| Crystal | Symmetry | Functional | Remark | Formation energy referenced to the R3m phases of InSbSeTe2 and GaSbSeTe2 [meV/atom] |
|---|---|---|---|---|
| Ga1 In3 Sb4 Se4 Te8 | Pm, monoclinic | r2SCAN+D3(BJ) | doubtful: the cell and its end members may not have kept one structure | 10.22 |